Compound & Case & Functional & Remark & Result \\
\hline
amorphous InGaZnO4 of low density (5.24 g/cm³) & O atom (bonded to 2 In and 1 Ga; 3.50 Å from the defect) at an O vacancy (charge 0; the missing O was bonded to 3 In and 1 Zn; nearest metals In at 1.5 Å, In at 2.0 Å, Zn at 2.8 Å, In at 2.8 Å and In at 3.3 Å) & r2SCAN & not checked against measurements; a learned potential made the glass; with the core hole its sign may differ & initial-state O 1s binding energy relative to the average for oxygen in the defect-free film 0.19 eV; initial-state contribution to the O 1s binding energy shift, referenced to the same atom with no defect present -0.05 eV \\
amorphous In-Ga-Zn oxide (In:Ga:Zn = 3:2:1) & O atom (of a hydroxyl; neighbours Ga at 1.87 Å (which has 4 O), In at 2.07 Å (6 O); H at 1.019 Å; 1.02 Å from the defect) at interstitial H (charge +1; as a hydroxyl; nearest metals Ga at 2.4 Å, In at 2.6 Å, In at 2.9 Å, In at 2.9 Å and In at 3.1 Å) & r2SCAN & not checked against measurements; a learned potential made the glass; includes a lasting rearrangement of the glass; without the cell's charged background, about 0.2 eV higher per unit of positive charge; with the core hole its sign may differ & initial-state O 1s binding energy relative to the average for oxygen in the defect-free film 0.86 eV; initial-state contribution to the O 1s binding energy shift, referenced to the same atom with no defect present 1.20 eV \\
a-In–Ga–Zn–O with cation ratio In:Ga:Zn = 4:2:3 & O atom (bonded to 3 In and 1 Zn; 2.79 Å from the defect) at an O vacancy holding one H (charge -1; as H on metal; the missing O was bonded to 1 In, 1 Ga and 2 Zn; nearest metals In at 1.4 Å, In at 2.1 Å, In at 2.1 Å, Zn at 3.0 Å and Ga at 3.4 Å) & r2SCAN & not checked against measurements; a learned potential made the glass; metals trap two of the electrons, and in HSE06 such forms are almost never as stable as charge +1; without the cell's charged background, about 0.2 eV higher per unit of positive charge; with the core hole its sign may differ & initial-state O 1s binding energy relative to the average for oxygen in the defect-free film -0.26 eV; initial-state contribution to the O 1s binding energy shift, referenced to the same atom with no defect present -0.17 eV \\
amorphous Ga-Zn oxide (Ga:Zn = 5:1) & O atom (bonded to 3 Ga; 3.02 Å from the defect) at an O vacancy (charge 0; the missing O was bonded to 2 Ga and 2 Zn; nearest metals Zn at 1.6 Å, Ga at 1.6 Å, Zn at 2.2 Å, Ga at 2.3 Å and Ga at 3.2 Å) & r2SCAN & not checked against measurements; a learned potential made the glass; with the core hole its sign may differ & initial-state O 1s binding energy relative to the average for oxygen in the defect-free film 0.01 eV; initial-state contribution to the O 1s binding energy shift, referenced to the same atom with no defect present 0.01 eV \\
a-In–Ga–Zn–O with cation ratio In:Ga:Zn = 1:3:2 & O atom (bonded to 1 In and 3 Ga; to 3 Ga without the defect; 2.45 Å from the defect) at an O vacancy holding one H (charge -1; as H on metal; the missing O was bonded to 2 In and 1 Ga; nearest metals Ga at 1.8 Å, In at 1.8 Å, In at 2.0 Å, Ga at 3.2 Å and Ga at 3.2 Å) & r2SCAN & not checked against measurements; a learned potential made the glass; it may ionize in a larger cell; metals trap two of the electrons, and in HSE06 such forms are almost never as stable as charge +1; without the cell's charged background, about 0.2 eV higher per unit of positive charge; with the core hole its sign may differ & initial-state O 1s binding energy relative to the average for oxygen in the defect-free film 0.58 eV; initial-state contribution to the O 1s binding energy shift, referenced to the same atom with no defect present 0.48 eV \\
a-In–Ga–Zn–O with cation ratio In:Ga:Zn = 1:1:2 & O atom (bonded to 1 Ga and 2 Zn; 3.25 Å from the defect) at an O vacancy (charge +2; the missing O was bonded to 1 In, 1 Ga and 2 Zn; nearest metals Zn at 1.8 Å, In at 2.3 Å, Zn at 2.5 Å, Zn at 3.0 Å and Ga at 3.1 Å) & r2SCAN & not checked against measurements; a learned potential made the glass; includes a lasting rearrangement of the glass; without the cell's charged background, about 0.2 eV higher per unit of positive charge; with the core hole its sign may differ & initial-state O 1s binding energy relative to the average for oxygen in the defect-free film -0.39 eV; initial-state contribution to the O 1s binding energy shift, referenced to the same atom with no defect present -0.04 eV \\
a-In–Ga–Zn–O with cation ratio In:Ga:Zn = 3:1:2 & O atom (bonded to 2 In and 2 Zn; 3.60 Å from the defect) at an O vacancy (charge +2; the missing O was bonded to 4 In; nearest metals In at 2.0 Å, In at 2.3 Å, In at 2.4 Å, In at 2.4 Å and Ga at 3.3 Å) & r2SCAN & not checked against measurements; a learned potential made the glass; includes a lasting rearrangement of the glass; without the cell's charged background, about 0.2 eV higher per unit of positive charge; with the core hole its sign may differ & initial-state O 1s binding energy relative to the average for oxygen in the defect-free film 0.12 eV; initial-state contribution to the O 1s binding energy shift, referenced to the same atom with no defect present -0.09 eV \\
amorphous Ga2O3 & O atom (bonded to 3 Ga; 2.94 Å from the defect) at an O vacancy holding one H (charge -1; as H on metal; the missing O was bonded to 3 Ga; nearest metals Ga at 1.5 Å, Ga at 1.7 Å, Ga at 2.2 Å, Ga at 2.9 Å and Ga at 3.4 Å) & r2SCAN & not checked against measurements; a learned potential made the glass; metals trap two of the electrons, and in HSE06 such forms are almost never as stable as charge +1; includes a lasting rearrangement of the glass; without the cell's charged background, about 0.2 eV higher per unit of positive charge; with the core hole its sign may differ & initial-state O 1s binding energy relative to the average for oxygen in the defect-free film -0.37 eV; initial-state contribution to the O 1s binding energy shift, referenced to the same atom with no defect present -0.27 eV \\
amorphous In-Zn-O with In:Zn = 1:3 & O atom (bonded to 1 In and 3 Zn; to 1 In and 4 Zn without the defect; 3.79 Å from the defect) at interstitial H (charge -1; as a hydroxyl; nearest metals In at 2.4 Å, Zn at 2.5 Å, Zn at 2.6 Å, Zn at 2.8 Å and Zn at 2.9 Å) & r2SCAN & not checked against measurements; a learned potential made the glass; it may ionize in a larger cell; metals trap two of the electrons, and in HSE06 such forms are almost never as stable as charge +1; includes a lasting rearrangement of the glass; without the cell's charged background, about 0.2 eV higher per unit of positive charge; with the core hole its sign may differ & initial-state O 1s binding energy relative to the average for oxygen in the defect-free film -0.64 eV; initial-state contribution to the O 1s binding energy shift, referenced to the same atom with no defect present -0.15 eV \\
a-In–Ga–Zn–O with cation ratio In:Ga:Zn = 2:1:1 & O atom (bonded to 2 In and 1 Ga; 3.15 Å from the defect) at interstitial H (charge -1; as a hydroxyl; nearest metals Ga at 2.4 Å, In at 2.7 Å, In at 2.7 Å, In at 2.8 Å and In at 2.8 Å) & r2SCAN & not checked against measurements; a learned potential made the glass; metals trap two of the electrons, and in HSE06 such forms are almost never as stable as charge +1; without the cell's charged background, about 0.2 eV higher per unit of positive charge; with the core hole its sign may differ & initial-state O 1s binding energy relative to the average for oxygen in the defect-free film -0.31 eV; initial-state contribution to the O 1s binding energy shift, referenced to the same atom with no defect present -0.16 eV \\
SiO2 on the polar planes of Al0.25Ga0.75N & model's only O atom bonded to two Ga and one Si in the amorphous SiO2 in a stack & PBEsol on HSE06 geometries & atoms' shifts narrowly missed their lab check; one small model of the interface & O 1s binding energy shift without final-state screening, with zero at the mean line inside the amorphous SiO2 film 0.41 eV \\
a-In–Ga–Zn–O with cation ratio In:Ga:Zn = 3:1:1 & O atom (bonded to 2 In and 1 Zn; to 3 In and 1 Zn without the defect; 3.02 Å from the defect) at an O vacancy holding one H (charge -1; as H on metal; the missing O was bonded to 3 In and 1 Ga; nearest metals Ga at 1.7 Å, In at 2.4 Å, In at 2.6 Å, In at 2.9 Å and In at 3.4 Å) & r2SCAN & not checked against measurements; a learned potential made the glass; it may ionize in a larger cell; metals trap two of the electrons, and in HSE06 such forms are almost never as stable as charge +1; includes a lasting rearrangement of the glass; without the cell's charged background, about 0.2 eV higher per unit of positive charge; with the core hole its sign may differ & initial-state O 1s binding energy relative to the average for oxygen in the defect-free film -0.30 eV; initial-state contribution to the O 1s binding energy shift, referenced to the same atom with no defect present -0.51 eV \\
amorphous In-Ga-Zn oxide (In:Ga:Zn = 2:2:1) & O atom (of a hydroxyl; neighbours Ga at 1.89 Å (which has 4 O), In at 2.17 Å (6 O); H at 0.994 Å; 0.99 Å from the defect) at interstitial H (charge +1; as a hydroxyl; nearest metals Ga at 2.4 Å, In at 2.5 Å, Ga at 2.7 Å, Ga at 2.8 Å and In at 3.2 Å) & r2SCAN & not checked against measurements; a learned potential made the glass; without the cell's charged background, about 0.2 eV higher per unit of positive charge; with the core hole its sign may differ & initial-state O 1s binding energy relative to the average for oxygen in the defect-free film 0.26 eV; initial-state contribution to the O 1s binding energy shift, referenced to the same atom with no defect present 0.24 eV \\
a-In–Ga–Zn–O with cation ratio In:Ga:Zn = 2:3:1 & O atom (bonded to 1 In, 2 Ga and 1 Zn; 3.09 Å from the defect) at interstitial H (charge +1; as a hydroxyl; nearest metals Ga at 2.6 Å, Zn at 2.6 Å, Ga at 2.6 Å, Ga at 2.9 Å and Ga at 3.3 Å) & r2SCAN & not checked against measurements; a learned potential made the glass; without the cell's charged background, about 0.2 eV higher per unit of positive charge; with the core hole its sign may differ & initial-state O 1s binding energy relative to the average for oxygen in the defect-free film 0.58 eV; initial-state contribution to the O 1s binding energy shift, referenced to the same atom with no defect present 0.40 eV \\
a-In–Ga–Zn–O with cation ratio In:Ga:Zn = 2:1:3 & O atom (bonded to 2 In and 2 Zn; 3.42 Å from the defect) at an O vacancy holding one H (charge +1; as H on metal; the missing O was bonded to 2 In and 2 Zn; nearest metals In at 1.9 Å, Zn at 1.9 Å, In at 2.4 Å, Zn at 2.4 Å and Zn at 3.7 Å) & r2SCAN & not checked against measurements; a learned potential made the glass; without the cell's charged background, about 0.2 eV higher per unit of positive charge; with the core hole its sign may differ & initial-state O 1s binding energy relative to the average for oxygen in the defect-free film -0.50 eV; initial-state contribution to the O 1s binding energy shift, referenced to the same atom with no defect present -0.02 eV \\
a-In–Ga–Zn–O with cation ratio In:Ga:Zn = 1:1:4 & O atom (bonded to 2 In and 1 Zn; to 2 In and 2 Zn without the defect; 2.97 Å from the defect) at interstitial H (charge +1; as a hydroxyl; nearest metals Zn at 2.3 Å, Ga at 2.5 Å, Zn at 2.5 Å, In at 2.6 Å and Zn at 2.9 Å) & r2SCAN & not checked against measurements; a learned potential made the glass; includes a lasting rearrangement of the glass; without the cell's charged background, about 0.2 eV higher per unit of positive charge; with the core hole its sign may differ & initial-state O 1s binding energy relative to the average for oxygen in the defect-free film -0.16 eV; initial-state contribution to the O 1s binding energy shift, referenced to the same atom with no defect present -0.20 eV \\